{"compound": "interstitial O near the interface of amorphous Al2O3 on bixbyite In2O3(001)", "system": "2.7 Å into the amorphous Al2O3 from interface 2, bonded to 1 Al + 1 In + 1 O at charge +2, bonded to 3 Al at charge -2", "method": "HISS", "remark": "one site in one model; a metastable level in HSE06; the defect moves or rebonds away from this site; its depth differs with its charge; the same calculation in HSE06 missed its lab check", "position of the 0/-1 defect level above the bixbyite In2O3 valence band maximum [eV]": 3.50}